tetragonal Al1 Au1 Cd2 Te4 (No. 121) | AM05 | hole mass (harmonic mean over directions) 0.148 m_e
rhombohedral Bi1 In2 Se1 (No. 166) | r2SCAN+D4 (remark: doubtful) | density of states within about 0.2 eV of the Fermi level 0.355 states/eV per atom